chlorine transfer from adsorbed Al(N(CH3)2)Cl to the Al-terminated RuAl(100) surface leaving adsorbed Al(N(CH3)2)
functional: r2SCAN+rVV10//rev-vdW-DF2
remark: this method puts whole depositions too far uphill
reaction energy with each species adsorbed separately: 0.50 eV

Mo(CH3NCH2)(N(CH3)2)3 adsorbed on Si-terminated tetragonal MoSi2(112)
functional: r2SCAN+rVV10//rev-vdW-DF2
remark: the same calculation in rev-vdW-DF2 missed its lab check
formation energy ΔE_f with respect to solid molybdenum and gaseous CH4, NH3 and H2: 7.09 eV